Simulation summary

A C atom (in C12H15HfO; bonded to 3 H and C; one of 2 alike) of the adsorbed product of the step O-Hf(MeCp)2(OMe)* + H2O → O-Hf(MeCp)2(OH)* + MeOH (earlier: Hf(MeCp)2Me(OMe) binds at O-H and loses Me as CH4) on (101)-oriented α-cristobalite SiO<sub>2</sub> with a single-silanol surface concentration of 4.9 × 10¹⁴ cm⁻² (areal coverage of 0.61 per square nanometer) was studied in r²SCAN on r²SCAN+rVV10 geometries (remark: the product may have lower forms), where its Bader effective charge of carbon in the ground state equals 0.05 e, its q<sub>Bader</sub>(C) with the core hole (hole charge included) equals -1.12 e, its Bader electrons gained by the adsorbate upon core-hole creation (overestimates the charge transfer) equals 0.07 and its difference between the highest and lowest initial-state C 1s shifts of like atoms equals 0.35 eV.

An O atom (bonded to 2 In and 2 Ga; to 2 In and 1 Ga without the defect; 2.79 Å from the defect) at interstitial H (charge -1; as H on metal; nearest metals Ga at 1.6 Å, In at 2.2 Å, Zn at 3.5 Å, Zn at 3.8 Å and In at 4.0 Å) in underdense amorphous InGaZnO<sub>4</sub> of density 4.75 g/cm³ was studied in DFT (r2SCAN) (remark: such values missed their lab check; a learned potential made the glass; usually not the lowest form at this charge; the sign means little, as η is near 1), where its ¹⁷O quadrupole coupling constant (C_Q) equals 2.75 MHz and its EFG asymmetry parameter η equals 0.96.